First-principles data

| Compound | Space group | System | Method | Seebeck coefficient at 900 K and a carrier concentration of 1e+18 cm⁻³ [μV/K] | Seebeck coefficient at 900 K and a carrier concentration of 1e+19 cm⁻³ [μV/K] | Seebeck coefficient at 900 K and a carrier concentration of 1e+20 cm⁻³ [μV/K] | Seebeck coefficient at 900 K and a carrier concentration of 1e+21 cm⁻³ [μV/K] |
|---|---|---|---|---|---|---|---|
| K2PdH4 | I4/mmm | electrons | HSE06 with spin–orbit coupling | -631 | -434 | -246 | -115 |
| SrYAgSe3 | Cmcm | holes | r2SCAN with spin–orbit coupling | 655 | 458 | 268 | 112 |